Computed values

| Compound | Space group | System | Method | Remark | Electron affinity [eV] | experiment |
|---|---|---|---|---|---|---|
| gallium orthotantalate (GaTaO4) | I4_1/amd | (110) facet, 6.8 Å thick | PBEsol | - | 4.48 | - |
| BAlN2 | P3m1 | (11-20) facet, 7.1 Å thick | PBE+D4 | - | 2.51 | - |
| lead(II) selenide (PbSe) | - | (110)-oriented film, thickness of about 13 Å, with substitution of the outermost Pb by Cd | LDA | - | 5.22 | - |
| m-hafnium dioxide | - | (010) facet, 7.7 Å thick | HSE06@PBE | - | 1.57 | HfO2 (phase not stated): electron affinity 2.5 eV |
| magnesium tin oxide MgSn3O4 | - | atomically thin sheet | HSE06 | doubtful | 2.48 | - |
| InAlP2 | Cm | (010) surface, 10.0 Å film | PBE+D3(BJ) | - | 3.86 | - |
| molybdenum(IV) sulfide (MoS2) | - | atomically thin sheet | PBE | - | 4.28 | - |
| sodium metagallate (NaGaO2) | - | atomically thin sheet | PW91 | doubtful | 1.29 | - |